Cu2HgSnTe4 [I-42m, no. 121] / PET-MAD-S 1.6 (machine-learned potential) / volume per atom 30.4 Å^3/atom
InRu3Sc4 [P4/mmm, no. 123] / PET-OMat-S (machine-learned potential) / volume per atom 17.9 Å^3/atom
Al2H3Rb3Sb3Sc [R3, no. 146] / GAM / volume per atom 30.1 Å^3/atom
PtCuAl [P-3m1] / r²SCAN-L / volume per atom 13.9 Å^3/atom
HfMo2PtS8 [C2/m, no. 12] / SevenNet-0 (machine-learned potential) / volume per atom 19.6 Å^3/atom
Hf2Sb3Sn [P-4m2, no. 115], +2.25% biaxial strain in the (100) plane / GGA-PBEsol / volume per atom 23.7 Å^3/atom
AgHg2InS4 [I-42m, no. 121], +2% uniaxial strain along [001] / r²SCANh / volume per atom 25.2 Å^3/atom
BiO6Sr2Ta [Fm-3m, no. 225] / PET-OMat-S (machine-learned potential) / volume per atom 15.8 Å^3/atom
BrCl3Fr6H2 [Cm, no. 8] / PBE0+SOC / volume per atom 43.6 Å^3/atom
B2NP [P-4m2, no. 115], at 4 GPa / vdW-DF3-opt2 / volume per atom 8.6 Å^3/atom
Br4K2O2Os [I4/mmm, no. 139] / r²SCAN+D3(BJ)-ATM / volume per atom 26.4 Å^3/atom
Fe2MnNi [P4/mmm, no. 123], at 2.5 GPa / AM05 (remark: doubtful: it relaxed to a cell whose proportions differ from the given one's by over 8%) / volume per atom 10.1 Å^3/atom